DFT results

single Fe_ad on clean NiSi(010) (standard Pnma setting, b shorter than a and c)
functional: transition-state theory on r2SCAN+rVV10
remark: this method missed its lab check on barriers; probably depends on the cell's size; functionals disagree on its spin; the thin slab distorts; the surface is metastable, as it has a lower form
surface-diffusion hop rate per path, lowest-barrier direction, 25 °C: 4.5e-05 s⁻¹
surface-diffusion hop rate per path, lowest-barrier direction, 100 °C: 0.12 s⁻¹
surface-diffusion hop rate per path, lowest-barrier direction, 250 °C: 1000 s⁻¹
surface-diffusion hop rate per path, lowest-barrier direction, 400 °C: 160000 s⁻¹

a single Co adatom on Ta(110) with Pt in a quarter of its top layer
functional: transition-state theory on RPBE with r2SCAN+rVV10's prefactor
remark: not checked against measurements; the added element's arrangement is assumed
surface-diffusion hop rate per path, lowest-barrier direction, 25 °C: 8.4 s⁻¹
surface-diffusion hop rate per path, lowest-barrier direction, 100 °C: 2000 s⁻¹
surface-diffusion hop rate per path, lowest-barrier direction, 250 °C: 1e+06 s⁻¹
surface-diffusion hop rate per path, lowest-barrier direction, 400 °C: 3.2e+07 s⁻¹

single Fe atom adsorbed on monolayer hexagonal BN
functional: transition-state theory on HSE06//r2SCAN+rVV10 with r2SCAN+rVV10's prefactor
remark: the same calculation in r2SCAN+rVV10 missed its lab check on barriers; it may desorb before it hops; only a scale, as the barrier is under 3 kT
surface-diffusion hop rate per path, lowest-barrier direction, 250 °C: 1.2e+11 s⁻¹
surface-diffusion hop rate per path, lowest-barrier direction, 400 °C: 2.1e+11 s⁻¹

isolated Ta(ads) on biaxially strained Cu(100) (ε = −1.5%, compressive)
functional: transition-state theory on PBEsol with r2SCAN+rVV10's prefactor
remark: not checked against measurements; functionals disagree on its spin
surface-diffusion hop rate per path, lowest-barrier direction, 25 °C: 0.085 s⁻¹
surface-diffusion hop rate per path, lowest-barrier direction, 100 °C: 44 s⁻¹
surface-diffusion hop rate per path, lowest-barrier direction, 250 °C: 54000 s⁻¹
surface-diffusion hop rate per path, lowest-barrier direction, 400 °C: 2.8e+06 s⁻¹